ZrO2(-111) (monoclinic, clean surface), P atom (bonded to 3 H, and to Zr of the surface) of intact adsorbed PH3, adsorption density 0.75 nm⁻²; PBEsol ΔSCF on r²SCAN+rVV10 geometries (remark: not checked against measurements); P 2p3/2 BE shift from P with 3 bonded H neighbors in PH3 vapor -0.59 eV
monoclinic Al7BN8 (space group Cm), Co substituting for B (CoB), ordered alloy; DFT-r2SCAN; nearest-neighbour Co–N distance, charge state 0 1.95 Å; displacement of Co from the lattice site in charge state 0 0.08 Å; nearest-neighbour Co–N distance, charge state -1 2.02 Å; displacement of Co from the lattice site in charge state -1 0.07 Å; nearest-neighbour Co–N distance, charge state -2 2.09 Å; displacement of Co from the lattice site in charge state -2 0.16 Å